## the gas-phase dissociative electron attachment e⁻ + AlH(CF3) → Al(CF3) + H⁻
B2GP-PLYP-D3(BJ)//ωB97X-D3(BJ) results
remark: not checked against measurements
thermochemical reaction threshold ΔE(0 K): 1.33 eV

## silicon nitride wet-etch step in which water, aided by H3PO4, cleaves the Si-N bond of the model cluster SiF3-N(SiH3)2 in aqueous solution, associative pathway, 3 additional explicit waters, etchant concentration 1 mol/L
ωB97M-V/SMD//B3LYP-D4 results
remark: this method missed its lab check; the change with temperature is unreliable; a lower path may exist; ωB97M-V's Si-N barriers are far below those from measured etch rates
activation free energy at 80 °C (largest rise from the reactants or any earlier minimum): 53.0 kJ mol⁻¹
log10 of the Eyring rate constant per bond (s⁻¹) at 80 °C and 1 M etchant: 5.0
activation free energy at 160 °C (largest rise from the reactants or any earlier minimum): 71.9 kJ mol⁻¹
log10 of the Eyring rate constant per bond (s⁻¹) at 160 °C and 1 M etchant: 4.3

## Ag_ad on free-standing ML 2H-MoS2
hybrid DFT (HSE06) results
remark: not checked against measurements
defect formation energy in the neutral charge state, with the Ag chemical potential set by fcc Ag: 2.02 eV

## amorphous indium gallium oxide with an atomic In:Ga ratio of 3:1, O atom (bonded to 3 In; to 3 In and 1 Ga without the defect; 3.85 Å from the defect) at interstitial H (charge -1; as H on metal; nearest metals In at 1.9 Å, In at 2.0 Å, In at 3.2 Å, In at 3.4 Å and In at 3.5 Å)
LAK on r2SCAN geometries results
remark: such values missed their lab check; a learned potential made the glass; usually not the lowest form at this charge; the sign means little, as η is near 1
nuclear quadrupole coupling constant C_Q of ¹⁷O: 3.42 MHz

## dissociative electron attachment to gas-phase CHF2I yielding CF2I⁻ + H
PBE0-D3(BJ)//ωB97X-D3(BJ) results
remark: not checked against measurements
thermochemical reaction threshold ΔE(0 K): 1.74 eV

## L12 TiIr3 (space group Pm-3m)
LAK results
remark: not checked against measurements
A_FS (sum of spin-up and spin-down): 36.3 Å⁻²
⟨v_F⟩: 5.86 ×10⁵ m/s
N(E_F): 0.688 states/(eV atom)

## wurtzite Al0.75Sc0.25N with As on 2.08% of the anion sites, stress-free, one quasi-random Al36Sc12N47As cell, single domain
DFT (LDA) results
remark: the same calculation in r2SCAN+rVV10 missed its lab check
33 component of the piezoelectric strain tensor d: 17.1 pm/V
31 component of the piezoelectric strain tensor d: -6.3 pm/V
15 component of the piezoelectric strain tensor d: -2.9 pm/V
d33,f (clamped film, along c): 10.13 pm/V

## gas-phase silylation Ru(EtCp)2 + SiH4 → Ru(EtCp)(SiH3) + EtCpH, EtCpH: 1-ethylcyclopentadiene
ωB97X-D3(BJ) results
S(TS) − ΣS(isolated starting reactants) at 298 K and 1 bar for step 1 of 2 on the singlet path: -146.5 J/(mol K)
ΔZPE‡ relative to separated reactants (singlet path, step 1 of 2): 4.4 kJ mol⁻¹